Relaxed structures from a DFT study of an ordered monolayer of the phosphonic acid C10H6F17O3P (R-PO(OH)2 → RPO3H* + ½ H2, R = 1H,1H,2H,2H-perfluorodecyl) on bare Ag(111)

They can include metastable forms, forms that only their symmetry keeps from distorting, and reference structures, such as a clean host or a free molecule. Many lattices were held, and may come from another functional. Learned potentials proposed many of the starting structures, and made any amorphous part.

A slab (24 Ag, 10 C, 17 F, 5 H, 3 O and 1 P atoms), relaxed in rev-vdW-DF2 with the first 12 atoms held:
60
Lattice="-8.6477 0 0 0 -4.9927 0 0 0 42" pbc="T T F"
Ag -5.765 -3.328 1
Ag -2.882 -3.328 1
Ag 0 -3.328 1
Ag -7.206 -0.832 1
Ag -4.324 -0.832 1
Ag -1.441 -0.832 1
Ag -7.206 -4.161 3.354
Ag -4.324 -4.161 3.354
Ag -1.441 -4.161 3.354
Ag -5.765 -1.664 3.354
Ag -2.883 -1.664 3.354
Ag 0 -1.664 3.354
Ag -5.758 -4.991 5.718
Ag -7.211 -2.494 5.708
Ag -4.32 -2.492 5.729
Ag -1.447 -2.493 5.738
Ag -2.881 0 5.738
Ag -0.003 0 5.711
Ag -8.622 -3.337 8.066
Ag -5.792 -3.334 8.068
Ag -2.9 -3.309 8.051
Ag -7.19 -0.848 8.068
Ag -4.358 -0.827 8.086
Ag -1.404 -0.847 8.054
O -1.281 -0.294 10.254
O -3.113 -3.446 10.37
H -3.468 -1.845 10.69
O -3.757 -0.873 10.665
P -2.573 -4.786 10.884
H -0.626 -3.348 12.186
C -2.345 -4.662 12.673
F -8.257 -0.656 12.983
H -3.27 -4.246 13.097
C -1.118 -3.802 13.061
H -2.256 -0.695 13.066
F -6.874 -3.285 13.232
H -1.415 -2.985 13.735
C -0.09 -4.642 13.794
C -7.517 -3.817 14.319
F -5.902 -0.565 14.38
F -4.63 -3.12 14.765
F -0.689 -0.264 14.881
F -8.016 -2.794 15.082
C -6.466 -4.602 15.179
C -5.307 -3.725 15.79
F -3.707 -0.504 15.861
F -2.373 -3.138 16.244
F -7.113 -0.211 16.218
F -5.861 -2.768 16.585
C -4.269 -4.535 16.655
C -3.101 -3.676 17.269
F -1.587 -0.524 17.494
F -4.939 -0.137 17.681
F -0.161 -3.126 17.816
F -3.638 -2.667 18.014
C -2.124 -4.48 18.198
C -0.928 -3.659 18.789
F -2.824 -4.971 19.261
F -0.167 -4.504 19.522
F -1.373 -2.67 19.594
